DFT results

- AlCoMnRu (F-43m): HSE06 hybrid DFT net magnetization 1.4 μB per atom
- Mg3MnSe2Te2 (R3m): HSE06 hybrid DFT (remark: not the ground state) net magnetization 0.6 μB per atom
- HfPtNi2 (P4/mmm), on the lattice of HfPtPd2: MS2 net magnetization 0.0 μB per atom
- BaNi2O7Si2 (I4/mmm): AM05 (remark: not the ground state) net magnetization 0.3 μB per atom
- Fe6GeZn (P4/mmm), +1.6% biaxial strain parallel to (001), zero out-of-plane strain: OFR2 net magnetization 1.8 μB per atom
- NiSiO3 (R-3), on the lattice of NiGeO3: DFT (PBEsol) net magnetization 0.4 μB per atom
- Fe3V (Pm-3m), [111] axis strained uniaxially by +1%: r2SCAN+SOC (remark: doubtful) net magnetization 1.2 μB per atom
- C2Co4Ru2ScZr (I4/mmm): PBEsol+SOC net magnetization 0.1 μB per atom